Simulation summary

We ran optB88-vdW on FHMg<sub>4</sub>N<sub>2</sub> in Imma (remark: doubtful: it includes the strain energy of another functional's geometry) and found that its ΔE<sub>f</sub> is -1.5 eV atom⁻¹.
We ran r2SCAN+SOC on a neutral native tellurium interstitial (Te<sub>i</sub>) in AlTe<sub>2</sub>Zr<sub>6</sub> in P31m (supercell size: 27 atoms) and found that its density of states within about 0.4 eV of the Fermi energy is 0.664 states/eV per atom.
We ran GGA-PBEsol on the AuInSb(11-20) surface in P3m1 (film thickness 8.1 Å) and found that its surface energy γ is 0.7 J m⁻².
We ran r²SCAN on the In<sub>5</sub>Mg<sub>4</sub>Zn(110) surface in P4/mmm (film thickness 8.9 Å) and found that its nearest-neighbor distance averaged over all atoms is 3.062 angstrom, its vertical distance between the film's topmost and bottommost nuclei is 7.084 angstrom and its shortest interatomic distance is 2.859 angstrom.